DFT results

Compound; Case; Theory; Remark; Result
boron in place of an tantalum atom in amorphous TaB2; mean of the per-site values; RPBE on r²SCAN geometries; "not checked against measurements; a learned potential made the glass; sites were chosen for an easy hop of the host's atom"; barrier to hop into a neighbouring Ta vacancy 0.85 eV
a-In-Ga-Mg-O (In:Ga:Mg = 1:1:1) containing an H_i defect; E_F − E_CBM = 0, Δμ = 0 with respect to ½H2; DFT-r2SCAN; "a learned potential made the glass; not checked against measurements"; "standard deviation over samples of the formation energy at the most stable site (charge +1) 0.22 eV; standard deviation over samples of the formation energy at the most stable site (charge -1, counting only the hydride at -1) 0.05 eV"
amorphous Ga-Zn oxide (Ga:Zn = 1:2); "Zn atom (bonded to 4 O; 3.63 Å from the defect) at interstitial H (charge -1; as H on metal; nearest metals Zn at 1.7 Å, Zn at 1.8 Å, Zn at 1.9 Å, Zn at 2.6 Å and Zn at 3.3 Å)"; LAK on r²SCAN geometries; "such values missed their lab check; a learned potential made the glass; usually not the lowest form at this charge; the sign means little, as η is near 1"; quadrupole coupling C_Q of ⁶⁷Zn -19.9 MHz
clean (-111) face of ZrO2 in the monoclinic phase; "C atom (bonded to 3 H and Si; one of 3 alike) of intact adsorbed SiMe3(OMe), θ = 0.75 nm⁻²"; PBEsol ΔSCF on r²SCAN+rVV10 geometries; "not checked against measurements; at best metastable, as a reacted form is lower"; core-level C 1s binding-energy shift (relative to C bonded to 3 H and Si in gaseous SiMe3(OMe)) 0.22 eV
low-cristobalite SiO2(101) (single-silanol coverage: 4.9 nm⁻²); band of the antisymmetric Si-O stretch of O bonded to two Si (one mode per cell) at the reacting site after the step O-H* + SiMe3(NMe2) → O-SiMe3* + HNMe2, in-plane cell area of 1.6 nm²; r²SCAN+rVV10; the product may have lower forms; "mean length of the stretching bonds 1.626 Å; Cartesian force constant between the bond's two atoms (along the bond) 25.6 eV/Å²"
amorphous ternary oxide containing gallium and zinc in a mole ratio of 2 to 1; "O atom (bonded to 2 Ga and 1 Zn; to 2 Ga and 2 Zn without the defect; 2.88 Å from the defect) at an O vacancy holding one H (charge -1; as H on metal; the missing O was bonded to 2 Ga and 1 Zn; nearest metals Ga at 1.4 Å, Zn at 1.8 Å, Ga at 2.2 Å, Ga at 3.1 Å and Ga at 3.2 Å)"; HSE06 on r²SCAN geometries; "such values missed their lab check; a learned potential made the glass; metals trap two of the electrons"; quadrupole coupling C_Q of ¹⁷O -5.25 MHz
clean InN(0001)-2×2 with In adatoms; "reaction HCl(g) → Cl* + H* (dissociative adsorption; Cl goes to the In adatom and H to the In rest atom) at an adatom and the nearest rest atom (bare In and bare In), 1.30 nm² cell"; transition-state theory on RPBE//r²SCAN+rVV10; "r2SCAN+rVV10 missed its lab check on barriers; a barrierless path may exist; its electronic state is in doubt; the path was followed in a higher electronic state"; "log10 of the rate of crossing the barrier in s⁻¹ (from the gas at 1 Torr, per free site, 400 °C) 1.9; log10 of the rate of crossing the barrier in s⁻¹ (from the gas at 1 Torr, per free site, 550 °C) 2.2; log10 of the rate of crossing the barrier in s⁻¹ (from the gas at 1 Torr, per free site, 700 °C) 2.3"
monolayer MoS2 with top-side S vacancies at one per 16 top S sites; etch step SF4(g) → F (on 3 Mo) + SF3 (near the surface, with no covalent bond to it) (SF4 breaking its S-F bond), simulation cell of 1.40 nm²; transition-state theory on RPBE//r²SCAN+rVV10; "not checked against measurements; the path was followed in a higher electronic state"; "log10 of the rate of crossing the barrier in s⁻¹ (from the gas at 1 Torr, per free site, 25 °C) -22.5; log10 of the rate of crossing the barrier in s⁻¹ (from the gas at 1 Torr, per free site, 250 °C) -12.0; log10 of the rate of crossing the barrier in s⁻¹ (from the gas at 1 Torr, per free site, 600 °C) -6.2"
In-Ga-Zn oxide (amorphous, 2:1:3 metal atomic ratio); "O atom (bonded to 1 In, 2 Ga and 1 Zn; 3.78 Å from the defect) at interstitial H (charge -1; as a hydroxyl; nearest metals Zn at 2.5 Å, Zn at 2.6 Å, Zn at 2.6 Å, Ga at 2.7 Å and In at 2.7 Å)"; DFT-r2SCAN; "such values missed their lab check; a learned potential made the glass; it may ionize in a larger cell; metals trap two of the electrons, and in HSE06 such forms are almost never as stable as charge +1; the sign means little, as η is near 1"; "quadrupole coupling C_Q of ¹⁷O -1.57 MHz; field-gradient asymmetry η 0.96"
monoclinic HfO2; niobium-fluorine pair (Nb(Hf)–F(i)), minimum-energy configuration at every charge state; DD-r²SCAN; "the supercell may bias an open shell's anisotropy; not checked against measurements"; "slope of the formation energy with tensile biaxial strain in the (001) plane (charge -1, Fermi level at the valence band top) 38 meV/%; slope of the formation energy with tensile strain under uniaxial stress along [100] (charge -1, Fermi level at the valence band top) -12 meV/%"
w-AlN; beryllium-hydrogen pair (Be(Al)–H(i)), charge -1, spin 1/2, about Cs symmetry, nucleus: Al with 4 N at 1.87 to 1.90 Å, 4.0 Å from the atom with the most spin; DFT-HSE06; this charge is never the stable one; "quadrupole coupling eQVzz/h of ²⁷Al 2.05 MHz; field-gradient asymmetry η 0.46; net spin on the atom (in its Voronoi cell) 0.010 electrons; net s spin on the atom (in its PAW sphere) 0.003 electrons; net p spin on the atom (in its PAW sphere) 0.005 electrons; net d spin on the atom (in its PAW sphere) 0.001 electrons"
product-side complex in the gas-phase protolytic ligand exchange WH3F3 + H2 → WH4F2 + HF; multiplicity = 1; ωB97X-V; -; "H-F distance (bond that the reaction forms) 0.95 Å; H-F Mayer bond order (bond that the reaction forms) 0.88"
gas-phase ligand exchange between SnHCl3 and BH3 to form SnH2Cl2 and BH2Cl; -; r²SCAN-D4//ωB97X-D3(BJ); not checked against measurements; reaction enthalpy at 298 K -22.8 kJ/mol
a bilayer of MoSiGeN4 (N-Si-N-Mo-N-Ge-N from the bottom) on MoSiGeN4 (N-Ge-N-Mo-N-Si-N from the bottom) in AbBcBbA BaAcAaB stacking; sites lettered from the bottom, anions in capitals; DFT (LDA); not checked against measurements; "interlayer spacing between the facing atomic planes 2.797 Å; interlayer shear mode of rigid layers 26.0 cm-1; interlayer breathing mode of rigid layers 30.2 cm-1"
amorphous ternary oxide containing indium and gallium in a mole ratio of 2 to 1; "In atom (bonded to 6 O; 2.55 Å from the defect) at interstitial H (charge +1; as a hydroxyl; nearest metals In at 2.5 Å, In at 2.6 Å, In at 2.8 Å, Ga at 2.8 Å and In at 3.1 Å)"; DFT-r2SCAN; "such values missed their lab check, which had only other elements; a learned potential made the glass"; "quadrupole coupling C_Q of ¹¹⁵In 111 MHz; field-gradient asymmetry η 0.77"
molybdenum on the scandium sublattice at the (113)[1-10] symmetric tilt CSL boundary (Σ = 11) in the L1_2 phase of Al3Sc; solute swapped for a Sc atom 1.5 Å from the plane of the boundary, one per 1.11 nm² of boundary area; DFT-r2SCAN; not checked against measurements; segregation energy from a substitutional site in bulk Al3Sc (negative if bound) -0.83 eV